Computed values

- tetragonal ordered TlIn<sub>0.5</sub>Ga<sub>0.5</sub>Se<sub>2</sub> (space group I-42m): revTPSS enthalpy of mixing ΔH<sub>mix</sub> from the I4/mcm end members TlInSe<sub>2</sub> and TlGaSe<sub>2</sub> 1.634 meV per atom